DFT results

Within r2SCAN+rVV10, the reaction Ru(tmm)(CO)3 → Ru(tmm)(CO)2* + CO* (Ru(tmm)(CO)3 = tricarbonyl(trimethylenemethane)ruthenium) at a full inhibitor layer of 2,2,6,6-tetramethyl-3,5-heptanedione (enol) (bound by Hthd → C11H19O2* + ½ H2; 1.9 per nm²), less one molecule per cell, on clean Ru(0001) (A = 1.57 nm² per cell) (remark: the inhibitors move aside, over an unknown barrier) is found to have a partial charge of the reacting C atom at the transition state from Bader analysis of 0.76 e. The reaction Hf(NEtMe)4 → C12H31HfN4* + H* (by C-H scission; Hf(NEtMe)4 = tetrakis(ethylmethylamido)hafnium) at a full inhibitor layer of ethanol (bound by EtOH → C2H5O* + ½ H2; 6.7 per nm²), less one molecule per cell, on clean W(110) (A = 1.48 nm² per cell) was studied in r2SCAN+rVV10 (remark: the reference layer relaxed to a lower form), where its partial charge of the reacting C atom at the transition state from Bader analysis equals -0.24 e and its partial charge of the reacting H atom at the transition state from Bader analysis equals -0.20 e.